crystal; case; functional; remark; result
hcp Ru Σ7 (0001) twist grain boundary containing In; one solute atom per 1.33 nm²; r2SCAN; not checked against measurements; free-surface segregation energy from a substitutional site in bulk Ru (negative if bound) (solute at its most stable site on either fracture surface) -2.57 eV
In-Zn-O in the amorphous phase (In:Zn at. ratio 1:2); "Zn atom (bonded to 4 O; 2.03 Å from the defect) at an O vacancy (charge +2; the missing O was bonded to 5 Zn; nearest metals Zn at 2.0 Å, Zn at 2.1 Å, Zn at 2.1 Å, Zn at 2.5 Å and Zn at 2.5 Å)"; HSE06 on r2SCAN geometries; "such values missed their lab check; a learned potential made the glass; includes a lasting rearrangement of the glass"; quadrupole coupling C_Q of ⁶⁷Zn -21.2 MHz